HSE06 band edges on the r2SCAN+rVV10 line-up predicts that the CoSi2(001)/Pca2_1-Hf0.5Zr0.5O2(001)/CoSi2(001) junction in short circuit with Si termination of both electrodes (8 cation planes thick, ordered alloy, fluorite-type CoSi2 strained to fit the film, abrupt single-domain model, polarization counted from cubic fluorite, with 1/2 O removed and 1/2 F added for each outermost cation at its top interface, polarized toward the top interface) (remark: this method missed its lab check; the electrode is strained by up to 5.1%) has a Φ_n (P pointing away from the interface) of 2.04 eV, an electron Schottky barrier height with polarization pointing toward the interface of 2.29 eV, a hole barrier Φ_h at the interface with negative bound polarization charge of 3.71 eV and a p-type Schottky barrier with polarisation pointing towards the interface of 3.46 eV.